LAK gives interstitial O in a stack of monoclinic HfO2(010) between TiN(001) electrodes with 7.5 more O per nm² (in the electrode's outer plane at interface 1, 9.4×10¹³ per cm²) (remark: one site in one model; the defect moves or rebonds away from this site; includes a wider rearrangement of the stack; not checked against measurements) a formation energy at the electrode's Fermi level (against O2 molecules) of -2.25 eV.